(111) surface of iridium with 25% of its fcc hollows occupied by oxygen in a 2×2 superstructure, surface Ir atom (bonded to H and 9 Ir, and to B of the adsorbate; 1.1 Å below the adsorbate-free surface's top heavy atom) beside reacted B2H6 (split into B2H4 (on Ir and O) and 2 × H (on Ir)), 0.98 nm⁻² coverage by PBEsol ΔSCF on r2SCAN+rVV10 geometries (remark: its lab check passed, but had no case like this; other products may be lower) → core-level Ir 4f7/2 binding energy (from the Fermi level, calibrated to one measured line) 60.49 eV, core-level Ir 4f7/2 binding-energy shift (relative to the substrate's own line) -0.32 eV
HfO2 in the antipolar Pbca structure, dual-substituted on the cation sublattice with 3.12% Al and 3.12% Ta, fully relaxed, single Hf30AlTaO64 SQS by HSE06 on r2SCAN+rVV10 geometries (remark: not checked against measurements) → energy relative to the polar Pca21 phase -6.6 meV per formula unit
clean TiN(100) slab, etch step *NH + HCl(g) → Cl (on 1 Ti) + *NH-H (HCl splitting its H-Cl bond; once the site has reacted with 1 HCl), in-plane supercell area: 1.16 nm2 by RPBE//r2SCAN+rVV10 (remark: not checked against measurements) → adsorption energy before reaction (negative if bound) -0.12 eV, reaction energy (from the separated reactants to the product) -0.15 eV
a free-standing (101) film of 8 cation layers cut from non-polar orthorhombic (Pbcn) ZrO2, indexed on a 5.0 × 5.6 × 5.2 Å cell, with 2 H2O taken up on each face per 41 Å² cell by LDA on r2SCAN+rVV10 geometries (remark: not checked against measurements; the Pbcn crystal isn't quite a minimum; it may have no barrier to the lower form; only metastable) → energy relative to the bulk monoclinic (P21/c) phase and free H2O at 0 K 218.8 meV per cation
wz-Al0.67Sc0.33N with a cation-site Ga concentration of 25%, fully relaxed, single Al20Sc16Ga12N48 SQS by LDA (remark: the same calculation in r2SCAN+rVV10 missed its lab check) → electromechanical coupling kt² 19.1 %
LuNiSn4 [Cmmm, no. 65], DFT-r2SCAN optimised structure, a_0 < c_0 < b_0 by LAK + Boltzmann transport with a constant mean free path (remark: the same calculation in r2SCAN missed its lab check; a component's sign depends on the scattering that is assumed; so anisotropic that a polycrystal's value can lie far from the mean) → ordinary weak-field Hall coefficient at 295 K (negative if electron-like) (field along a) 4.16 ×10⁻¹⁰ m³/C, ordinary weak-field Hall coefficient at 295 K (negative if electron-like) (field along b) 0.524 ×10⁻¹⁰ m³/C, ordinary weak-field Hall coefficient at 295 K (negative if electron-like) (field along c) 6.67 ×10⁻¹⁰ m³/C, ordinary weak-field Hall coefficient at 295 K (negative if electron-like) (averaged over directions) 3.79 ×10⁻¹⁰ m³/C
Y2O3 (bulk) [Ia-3], etch reaction 1/2 Y2O3(s) + 3 HCl(g) + 2 CO(g) → YCl3(CO)2(g) + 1.5 H2O(g) by HSE06-D3(BJ)//r2SCAN+rVV10 (remark: only r2SCAN+rVV10 has a lab check's verdict) → overall reaction energy per atom removed 0.05 eV
gas-phase ion-pair formation e⁻ + SiHMeCl2 → SiMeCl2⁺ + H⁻ + e⁻ by CCSD(T)//ωB97X-D3(BJ) (remark: not checked against measurements) → thermochemical threshold energy at 0 K 10.49 eV
the reaction N(CH3)2* + N2H4* → HN(CH3)2* + NH2NH* on N-terminated ε-TaN(10-11) by harmonic transition-state theory on r2SCAN+rVV10//rev-vdW-DF2 (remark: the same calculation in rev-vdW-DF2 missed its lab check on barriers) → log10 of the forward rate constant in s⁻¹ (200 °C, per site at unit coverages) 9.5, log10 of the forward rate constant in s⁻¹ (300 °C, per site at unit coverages) 10.0, log10 of the forward rate constant in s⁻¹ (400 °C, per site at unit coverages) 10.4, log10 of the backward rate constant in s⁻¹ (300 °C, per site at unit coverages) 4.9
gas-phase dissociation AlH2Et → AlH2 + C2H5 by ωB97M-V//ωB97X-D3(BJ) (remark: not checked against measurements) → bond dissociation energy at 0 K 3.32 eV
reaction Mo((CH3)3CNH)(NH3)* → Mo((CH3)3CNH2)(NH2)* on Mo/N-terminated β-Mo2N(001) by RPBE//rev-vdW-DF2 (remark: this method puts whole depositions too far uphill) → reaction energy (each species adsorbed separately) -0.40 eV
Si–Co pair (neutral atoms, isolated), lowest-energy electronic solution found, interaction potential in units of the bare nucleus–nucleus Coulomb energy by scalar-relativistic r2SCAN (remark: not checked against measurements) → screening function (0.2 Å apart) 0.266, screening function (0.25 Å apart) 0.212, screening function (0.3 Å apart) 0.166, screening function (0.35 Å apart) 0.131, screening function (0.4 Å apart) 0.105, screening function (0.45 Å apart) 0.0845
interstitial O in amorphous In-Zn-O with an In/Zn atomic ratio of 1/1, at a site where it rests at charge 0 as a peroxide ion, with O bonded to In at 2.19 Å, In at 2.23 Å, In at 2.30 Å, and O bonded to Zn at 1.99 Å, In at 2.27 Å by HISS (remark: a learned potential made the glass; not checked against measurements, and a related check on crystals missed; one site in one model; includes a lasting rearrangement of the glass) → transition level below conduction band (0/-2) 1.19 eV, transition level above valence band (0/-2) 1.57 eV
gas-phase dissociation GaMe(vinyl)⁺ → Ga(vinyl) + CH3⁺ by ωB97M-V//ωB97X-D3(BJ) (remark: not checked against measurements) → dissociation energy at 0 K 5.14 eV
C–V pair (neutral atoms, isolated), lowest-energy state found, separate α and β spatial orbitals by scalar-relativistic r2SCAN → net number of unpaired spins (0.8 Å apart) 3, net number of unpaired spins (0.9 Å apart) 3, net number of unpaired spins (1 Å apart) 1, net number of unpaired spins (1.1 Å apart) 1, net number of unpaired spins (1.2 Å apart) 1, net number of unpaired spins (1.3 Å apart) 1
electron-impact cracking of ZrClBr gas to ZrBr⁺ + Cl + 2e⁻ by B2GP-PLYP-D3(BJ)//ωB97X-D3(BJ) (remark: not checked against measurements) → thermochemical threshold energy at 0 K 11.84 eV
bare, unpassivated (001) surface of the C54 polymorph of TiSi2, C atom (bonded to 3 H and In; one of 2 alike) of intact adsorbed InMe3, 0.64 nm⁻² coverage by r2SCAN ΔSCF on r2SCAN+rVV10 geometries (remark: its lab check passed, but had no case like this; the thin slab distorts; the surface is metastable, as it has a lower form; at best metastable, as a reacted form is lower) → core-level C 1s binding energy (from the Fermi level, calibrated to one measured line) 283.45 eV
gaseous Co(dmamp)2, dmamp: 1-dimethylamino-2-methyl-2-propoxo by PBE0-D3(BJ) → energy of the quartet relative to the doublet 10.9 kJ/mol
B–Ca pair (neutral atoms, isolated), lowest-energy electronic solution found, classical scattering integral over the repulsive part of the pair potential, energy as E_CM by scalar-relativistic LDA (remark: not checked against measurements) → momentum-transfer cross section (at 100 eV) 1.96 Å², momentum-transfer cross section (at 300 eV) 1.03 Å², momentum-transfer cross section (at 1000 eV) 0.407 Å², momentum-transfer cross section (at 3000 eV) 0.154 Å²
Bi on S's site in free-standing monolayer 1T-HfS2 by HSE06 (remark: such sites, shapes and spins missed their lab check) → net spin moment (charge +2) 1 μB, distance from the Bi atom to its nearest neighbour, S (charge +2) 2.68 Å, Bader charge of the Bi atom (charge +2) 0.25 e, net spin moment (charge +1) 2 μB, distance from the Bi atom to its nearest neighbour, Hf (charge +1) 3.24 Å, Bader charge of the Bi atom (charge +1) -0.18 e
reaction Zn(C2H5)2(g) + SiH2Cl2(g) → Zn(SiHCl2)(C2H5)(g) + C2H6(g) by transition-state theory with Eckart tunneling on PW6B95-D3(BJ)//ωB97X-D3(BJ) (remark: not checked against measurements) → log10 of the rate constant in cm³ molecule⁻¹ s⁻¹ (100 °C, high-pressure limit) -34.0, log10 of the rate constant in cm³ molecule⁻¹ s⁻¹ (200 °C, high-pressure limit) -30.1, log10 of the rate constant in cm³ molecule⁻¹ s⁻¹ (300 °C, high-pressure limit) -27.5, log10 of the rate constant in cm³ molecule⁻¹ s⁻¹ (400 °C, high-pressure limit) -25.6
a free-standing (111) film of 5 cation layers cut from polar orthorhombic (Pca21) Hf0.5Zr0.5O2, polar axis c, Hf and Zr in alternate planes, with 3 NH3 taken up on each face per 45 Å² cell by r2SCAN on r2SCAN+rVV10 geometries (remark: not checked against measurements) → energy of the crystal that it was cut from relative to the bulk monoclinic (P21/c) phase 54.6 meV per cation
amorphous In-Ga-Zn oxide (In:Ga:Zn = 2:3:1), In atom (bonded to 5 O and 1 H; to 6 O without the defect; 1.94 Å from the defect) at an O vacancy holding one H (charge +1; as H on metal; the missing O was bonded to 1 In and 2 Ga; nearest metals Ga at 2.0 Å, In at 2.0 Å, Ga at 2.4 Å, Ga at 3.5 Å and Zn at 3.5 Å) by HSE06 on r2SCAN geometries (remark: such values missed their lab check, which had only other elements; a learned potential made the glass) → quadrupole coupling C_Q of ¹¹⁵In 204 MHz
β-Si3N4(0001) with 6.0 NH2 and 6.0 NH per nm², Mg atom (bonded to 7 C, and to N of the surface) of intact adsorbed MgCp2, coverage 0.67 per nm² by PBEsol ΔSCF on r2SCAN+rVV10 geometries (remark: not checked against measurements; partly dissociated, with a bond stretched by over 18%) → core-level Mg 2p3/2 binding-energy shift (relative to Mg bonded to 10 C in gaseous MgCp2) -1.99 eV
a Si dangling bond (backed by two O and one Si) near the interface of SiO2 on Si(111), 1.4 Å into the amorphous SiO2 from interface 1, Fermi level at the VBM of Si, against H2 molecules by HISS (remark: one site in one model; not checked against measurements) → formation energy from the H-passivated site (charge +1) 0.84 eV, formation energy from the H-passivated site (charge 0) 1.64 eV, formation energy from the H-passivated site (charge -1) 3.67 eV
third transition state in the aqueous cleavage of the Mo-O bond of MoO2(OH)-OMoO2OH (a cluster model of MoO3) by two HF, 3 further explicit waters, etchant at 1 mol/L, its parts already together, a path on which the metal first binds the new group; at this point: H transfer by ωB97M-V/SMD//B3LYP-D4 → Mo-O Wiberg bond order (bond to the leaving group) 0.24, intrinsic atomic orbital charge on the central Mo 1.96 e, intrinsic atomic orbital charge on the leaving O -0.83 e
gaseous IrClBr⁺, quintet, cation of: bromochloroiridium by ωB97X-D3(BJ) (remark: a ground state's spin is unsure) → Hirshfeld charge on the Ir atom 0.72 e, Hirshfeld charge on the Cl atom 0.08 e, Hirshfeld charge on the Br atom 0.20 e, Hirshfeld spin population on the Ir atom 2.93, Hirshfeld spin population on the Cl atom 0.48, Hirshfeld spin population on the Br atom 0.59
cyclo[CCHCHCHCH] adsorbed on Si-terminated NbSi2(10-12) by optB88-vdW//rev-vdW-DF2 (remark: the same calculation in rev-vdW-DF2 missed its lab check; the surface itself rearranges) → formation energy (against CH4(g) and H2(g)) 5.06 eV
reaction InClBr(g) → InBr(g) + Cl(g) by r2SCAN-D4//ωB97X-D3(BJ) (remark: not checked against measurements) → bond dissociation energy at 0 K 2.10 eV
the aqueous cleavage of the Si-N bond of Si(OSiH3)(NH2)2-NHSiH3 (a cluster model of silicon oxynitride) by HF with H3O⁺, 3 further explicit waters, etchant at 1 mol/L, its parts already together, associative path by ωB97M-V/SMD//B3LYP-D4 (remark: this method missed its lab check) → electronic energy of the third intermediate relative to the separated reactants (adduct) -185.9 kJ/mol, electronic energy of the fourth transition state relative to the separated reactants (H transfer) -161.9 kJ/mol, electronic energy of the fourth intermediate relative to the separated reactants (adduct) -167.2 kJ/mol, electronic energy of the fifth transition state relative to the separated reactants (2 H transfers) -159.3 kJ/mol, electronic energy of the fifth intermediate relative to the separated reactants (adduct) -229.7 kJ/mol, electronic energy of the sixth transition state relative to the separated reactants (Si-N breaks) -194.7 kJ/mol
random fcc Cu0.917Pd0.083 solid solution by r2SCAN → mean Bader charge of Cu 0.03 e, mean Bader charge of Pd -0.38 e
HNEt2 adsorbed on bare CoSi2(111), ending in a Si-Co-Si trilayer, coverage 0.91 per nm², intact by r2SCAN+rVV10 → net Bader charge on the adsorbate -0.02 e, work function change on adsorption -1.44 eV